Computed values

We ran ωB97M-V//ωB97X-D3(BJ) on gaseous ZrCpH3 (name: (cyclopentadienyl)trihydridozirconium) and found that its C(2p) character of the hole left by vertical ionisation is 84 %, its Zr(4d) character of the hole left by vertical ionisation is 12 % and its r_rms (ionized orbital, vertical ionization) is 1.7 Å.

We ran ωB97M-V//ωB97X-D3(BJ) on gaseous Zn(OH)(acac) (name: (acetylacetonato)(hydroxo)zinc) and found that its C(2p) character of the hole left by vertical ionisation is 60 %, its O(2p) character of the hole left by vertical ionisation is 34 % and its r_rms (ionized orbital, vertical ionization) is 1.8 Å.

We ran ωB97M-V//ωB97X-D3(BJ) on gaseous BMe2(OH) (name: hydroxydimethylborane) and found that its C(2p) character of the hole left by vertical ionisation is 56 %, its O(2p) character of the hole left by vertical ionisation is 15 %, its B(2p) character of the hole left by vertical ionisation is 12 %, its H(1s) character of the hole left by vertical ionisation is 9 % and its r_rms (ionized orbital, vertical ionization) is 1.7 Å.

When gaseous LaHEt2 (name: diethylhydridolanthanum) is calculated with ωB97M-V//ωB97X-D3(BJ), the C(2p) character of the hole left by vertical ionisation is 64 %, the La(5d) character of the hole left by vertical ionisation is 18 %, the H(1s) character of the hole left by vertical ionisation is 9 % and the r_rms (ionized orbital, vertical ionization) is 1.6 Å.

We ran ωB97M-V//ωB97X-D3(BJ) on gaseous Ru(cod)(CO)3 (name: tricarbonyl(1,5-cyclooctadiene)ruthenium) and found that its C(2p) character of the hole left by vertical ionisation is 40 %, its Ru(4d) character of the hole left by vertical ionisation is 37 %, its C(2s) character of the hole left by vertical ionisation is 10 %, its O(2p) character of the hole left by vertical ionisation is 5 %, its H(1s) character of the hole left by vertical ionisation is 5 % and its r_rms (ionized orbital, vertical ionization) is 1.9 Å.

When gaseous Ir(CO)4 (name: tetracarbonyliridium) is calculated with ωB97M-V//ωB97X-D3(BJ), the C(2p) character of the hole left by vertical ionisation is 49 %, the O(2p) character of the hole left by vertical ionisation is 23 %, the Ir(5d) character of the hole left by vertical ionisation is 11 %, the C(2s) character of the hole left by vertical ionisation is 7 %, the share of the vertical-ionization hole orbital not accounted for by the isolated atoms' occupied shells is 9 % and the r_rms (ionized orbital, vertical ionization) is 2.2 Å.

When gaseous GaMe2(OPh) (name: dimethyl(phenoxo)gallium) is calculated with ωB97M-V//ωB97X-D3(BJ), the C(2p) character of the hole left by vertical ionisation is 77 %, the O(2p) character of the hole left by vertical ionisation is 20 % and the r_rms (ionized orbital, vertical ionization) is 2.0 Å.

When gaseous MgH(vinyl) (name: hydrido(vinyl)magnesium) is calculated with ωB97M-V//ωB97X-D3(BJ), the C(2p) character of the hole left by vertical ionisation is 50 %, the H(1s) character of the hole left by vertical ionisation is 39 %, the C(2s) character of the hole left by vertical ionisation is 6 %, the share of the vertical-ionization hole orbital not accounted for by the isolated atoms' occupied shells is 5 % and the r_rms (ionized orbital, vertical ionization) is 2.1 Å.

We ran ωB97M-V//ωB97X-D3(BJ) on gaseous thiophene and found that its C(2p) character of the hole left by vertical ionisation is 98 % and its r_rms (ionized orbital, vertical ionization) is 1.7 Å.

When gaseous AlEtCl2 (name: dichloro(ethyl)aluminium) is calculated with ωB97M-V//ωB97X-D3(BJ), the C(2p) character of the hole left by vertical ionisation is 55 %, the Cl(3p) character of the hole left by vertical ionisation is 22 %, the H(1s) character of the hole left by vertical ionisation is 12 %, the Al(3s) character of the hole left by vertical ionisation is 4 % and the r_rms (ionized orbital, vertical ionization) is 2.0 Å.

When gaseous AlMe3(C2H4) (name: (ethylene)trimethylaluminium) is calculated with ωB97M-V//ωB97X-D3(BJ), the C(2p) character of the hole left by vertical ionisation is 78 %, the Al(3p) character of the hole left by vertical ionisation is 9 %, the H(1s) character of the hole left by vertical ionisation is 6 %, the C(2s) character of the hole left by vertical ionisation is 5 % and the r_rms (ionized orbital, vertical ionization) is 2.0 Å.

We ran ωB97M-V//ωB97X-D3(BJ) on gaseous ZnEtCl (name: chloro(ethyl)zinc) and found that its C(2p) character of the hole left by vertical ionisation is 60 %, its Cl(3p) character of the hole left by vertical ionisation is 13 %, its H(1s) character of the hole left by vertical ionisation is 12 %, its Zn(4s) character of the hole left by vertical ionisation is 10 %, its share of the vertical-ionization hole orbital not accounted for by the isolated atoms' occupied shells is 4 % and its r_rms (ionized orbital, vertical ionization) is 1.9 Å.